CdCu2Pr2 (space group C2/m); r2SCAN; elastic constant C11: 76.2 GPa; elastic constant C12: 54.5 GPa; elastic constant C13: 52.3 GPa; elastic constant C22: 70.0 GPa; elastic constant C23: 42.1 GPa; elastic constant C33: 77.5 GPa
MnSr2N3 (space group Cmce); r2SCAN; elastic constant C44: 42.4 GPa; elastic constant C55: 51.0 GPa; elastic constant C66: 28.2 GPa
In2PtBa (space group Cmcm); r2SCAN; elastic constant C44: 21.3 GPa; elastic constant C55: 46.1 GPa; elastic constant C66: 23.3 GPa
Fe9Ca4O17 (space group P1); r2SCAN+U; elastic constant C24: 0.1 GPa; elastic constant C25: -0.2 GPa; elastic constant C26: -0.1 GPa; elastic constant C34: -0.8 GPa; elastic constant C35: -0.9 GPa; elastic constant C36: 0.3 GPa
GeSb4Se7 (space group P-3m1); r2SCAN+rVV10; elastic constant C11: 96.0 GPa; elastic constant C12: 26.0 GPa; elastic constant C13: 20.7 GPa; elastic constant C33: 41.8 GPa; elastic constant C44: 21.5 GPa; elastic constant C14: 10.0 GPa
BiAu2Dy5 (space group I4/mcm); r2SCAN; elastic constant C11: 100 GPa; elastic constant C12: 51.0 GPa; elastic constant C13: 53.5 GPa; elastic constant C33: 89.4 GPa; elastic constant C44: 39.9 GPa; elastic constant C66: 16.7 GPa
Cu5Au6 (space group Immm); r2SCAN; elastic constant C11: 184 GPa; elastic constant C12: 141 GPa; elastic constant C13: 112 GPa; elastic constant C22: 147 GPa; elastic constant C23: 130 GPa; elastic constant C33: 176 GPa
AgPtPd4 (space group Fddd); r2SCAN; elastic constant C11: 266 GPa; elastic constant C12: 164 GPa; elastic constant C13: 110 GPa; elastic constant C22: 223 GPa; elastic constant C23: 153 GPa; elastic constant C33: 283 GPa
ZnV2 (space group Fmmm); r2SCAN; elastic constant C11: 245 GPa; elastic constant C12: 152 GPa; elastic constant C13: 109 GPa; elastic constant C22: 257 GPa; elastic constant C23: 76.4 GPa; elastic constant C33: 302 GPa
Sn2ZnLa6 (space group P-62m); r2SCAN; elastic constant C11: 70.1 GPa; elastic constant C12: 26.1 GPa; elastic constant C13: 34.5 GPa; elastic constant C33: 76.7 GPa; elastic constant C44: 26.2 GPa
ordered Mg0.5Zn0.5Zr3 (space group P4/mmm); r2SCAN; elastic constant C11: 130 GPa; elastic constant C12: 66.7 GPa; elastic constant C13: 65.0 GPa; elastic constant C33: 133 GPa; elastic constant C44: 55.1 GPa; elastic constant C66: 54.5 GPa
C13H18N2O7 (space group P1); r2SCAN+rVV10; elastic constant C24: -0.7 GPa; elastic constant C25: -1.8 GPa; elastic constant C26: 1.4 GPa; elastic constant C34: 2.1 GPa; elastic constant C35: -5.3 GPa; elastic constant C36: -3.5 GPa